Calculated properties

According to r2SCAN, CaNb10O18 (space group Pc) has a formation enthalpy of -2.76 eV atom⁻¹.
At the r2SCAN level, CaEuNCl (space group R3m) shows a formation enthalpy of -1.80 eV atom⁻¹.
According to r²SCAN+rVV10, LiCuUTe3 (lithium copper uranium telluride) (space group P2_1/m) has a formation enthalpy of -0.81 eV atom⁻¹.
According to r2SCAN, BaCrTeO6 (space group C2) has a formation enthalpy of -2.05 eV atom⁻¹.